Calculated properties

With r2SCAN, we obtain for CaY2CBi [P4/mmm] a nearest neighbours (Y–C) of 2.45 Å, a nearest neighbours (Ca–C) of 2.51 Å and a nearest neighbours (Ca–Bi) of 3.47 Å. Calculations on LaTiTaO6 [Pna21] with r2SCAN shifted to the HSE06 gap yield a refractive index at long wavelengths of 2.18, an electronic permittivity of 4.75, a refractive index at 589 nm of 2.24, a birefringence at long wavelengths of 0.087, a birefringence at 589 nm of 0.104 and a Abbe number of 26. With r2SCAN, we obtain for Sr3Pt2P4 [C2/m] a plasma frequency of 3.47 eV, a rms Fermi velocity of 4.93 ×10⁵ m/s, a resistivity times mean free path of 23.2 ×10⁻¹⁶ Ω m², a lowest plasma frequency of 1.74 eV, a highest plasma frequency of 4.81 eV and a resistivity times mean free path along best axis of 14.0 ×10⁻¹⁶ Ω m². Calculations on Zr3Pd2Zn [P4/mmm] with r2SCAN yield a volume of 18.5 Å³/atom. With r2SCAN, we obtain for the Mössbauer hyperfine parameters of 193Ir in Ti2Mn2CoIrSi2 [P-4m2] an isomer shift against Ir metal (Ir) of 0.62 mm/s. Calculations on CeYbSe3 [Cmcm] with r2SCAN+rVV10 yield a largest spin moment within a sphere of 0.74 μB. With r2SCAN, we obtain for MgPd6Cu2 [P42/mnm] a mean Bader basin volume (Mg) of 5.1 Å³, a mean Bader basin volume (Pd) of 16.6 Å³ and a mean Bader basin volume (Cu) of 12.0 Å³. Calculations on Ba2AgIn2 [C2/m] with r2SCAN yield an elastic constant (C11) of 35.9 GPa, an elastic constant (C12) of 26.8 GPa, an elastic constant (C13) of 19.8 GPa, an elastic constant (C22) of 58.7 GPa, an elastic constant (C23) of 20.0 GPa and an elastic constant (C33) of 56.7 GPa. Calculations on Cs2PbO3 [Cmcm] with r2SCAN yield a nearest neighbours (Pb–O) of 2.04 Å and a nearest neighbours (Cs–O) of 2.98 Å. Calculations on PtSn(NH3)4Cl6 [Cmce] with r2SCAN+rVV10 yield a hole mass (along b) of 19 m_e. With r2SCAN, we obtain for Cs3GdV2O8 [P-3m1] a mean Bader basin volume (Cs) of 34.1 Å³, a mean Bader basin volume (Gd) of 14.8 Å³, a mean Bader basin volume (V) of 7.4 Å³ and a mean Bader basin volume (O) of 17.5 Å³. Calculations on YTiAu4 [P4/mmm] with r2SCAN yield a Neel temperature of 86 K, a mean field temperature of 125 K, a Curie Weiss temperature of 112 K and a magnon bandwidth of 132 meV. With r2SCAN, we obtain for Sc2As [Pnma] a plasma frequency of 1.35 eV, a rms Fermi velocity of 1.68 ×10⁵ m/s, a resistivity times mean free path of 53.1 ×10⁻¹⁶ Ω m², a lowest plasma frequency of 1.27 eV, a highest plasma frequency of 1.38 eV and a resistivity times mean free path along best axis of 51.6 ×10⁻¹⁶ Ω m². Calculations on SrNi2Si2 [Cmcm] with r2SCAN yield an absorption of a small sphere in water (400 to 700 nm) of 22 μm²/μm³ and an absorption of a small sphere in water (700 to 1350 nm) of 8.0 μm²/μm³. Calculations on BaSrIn2Ge2 [P-3m1] with r2SCAN yield a unscreened plasma energy of free electrons of 3.33 eV, a lowest plasmon of 11.14 eV, a sunlight absorbed by an opaque piece of 57 %, a daylight through a 10 nm film of 30 %, a width of hyperbolic range of 0.00 eV and a mean interband ε2 from 800 to 2500 nm of 7.3. With r2SCAN, we obtain for SrPuO3 [Pnma] an electron density of states mass of 4.5 m_e, an effective density of conduction states at 300 K of 2.4e+20 per cm³, a distance to the next conduction band of its spin of 0.00 eV, a distance to the conduction bottom of the other spin of 1.18 eV, a hole mass of 3.0 m_e and a hole density of states mass of 2.3 m_e. Calculations on SrLaCoFeO6 [Cm] with r2SCAN+U yield a volume of 11.4 Å³/atom. With r2SCAN+rVV10, we obtain for AuSn3Te2 [I4/mmm] an energy of formation of -0.16 eV/atom. Calculations on BaPb2BrF5 [P4/nmm] with r2SCAN yield a hole mass (in the ab plane) of 1.5 m_e. Calculations on La3Ir2Cu2Si4 [Immm] with r2SCAN yield an electrons per atom (filled shells, La 5d) of 2.3, a band centre from the Fermi level (filled shells, La 5d) of -2.52 eV, an electrons per atom (filled shells, La 4f) of 0.2, a band centre from the Fermi level (filled shells, La 4f) of -2.02 eV, an electrons per atom (filled shells, Ir 5d) of 8.0 and a band centre from the Fermi level (filled shells, Ir 5d) of -3.55 eV. With r2SCAN+rVV10, we obtain for MnPtTe4 [C2/m] a field gradient Vzz (Mn) of 1.60 ×10²¹ V/m², a field gradient's asymmetry (Mn) of 0.30, a quadrupole coupling size (Mn) of 12.8 MHz and a highest NQR line (Mn) of 3.76 MHz. With r2SCAN+rVV10, we obtain for HgAsP [P3m1] a bulk modulus of 30 GPa. Calculations on VNiRhPt [I-4m2] with r2SCAN yield a log moment slope with log volume of 6.76 and a hydrostatic bulk modulus of 245 GPa. With r2SCAN, we obtain for Mg2RhH5 [P4/nmm] an electrons per atom (filled shells, Rh 4d) of 8.6, a band centre from the valence band top (filled shells, Rh 4d) of -3.80 eV, an electrons per atom (filled shells, H 1s) of 1.4 and a band centre from the valence band top (filled shells, H 1s) of -5.44 eV.